First-principles data

formula	space group	functional	ΔE (vs. P213 phase) [meV/atom]
cobalt monosilicide	Fm-3m	GFN1-xTB (tight binding)	137.7